Within r²SCAN+rVV10, an orthorhombic zinc tin nitride(120) slab (space group Pna21) is found to have a surface formation energy of 1.79 J m-2. Within r2SCAN, a ZrCrMn(001) slab (space group Pm) is found to have a surface formation energy of 1.90 J m-2. Within r2SCAN, a Sc4CoNi2(001) slab (space group I4/mmm) is found to have a surface formation energy of 1.00 J m-2. The (111) surface of ZrIr (space group Cmcm) was studied in r2SCAN, where its surface formation energy equals 1.86 J m-2. Within r2SCAN, a zirconium nickel tin half-Heusler(110) slab (NM calculation) is found to have a surface formation energy of 2.03 J m-2. Within r²SCAN+rVV10, the (111) surface of KCl5 (space group P-1) is found to have a surface formation energy of 0.14 J m-2. Within r2SCAN, a HfZrCN(10-14) slab (space group R3m) is found to have a surface formation energy of 1.67 J m-2. a ScCoNiSn(110) slab (space group F-43m) was studied in r2SCAN, where its surface formation energy equals 1.56 J m-2.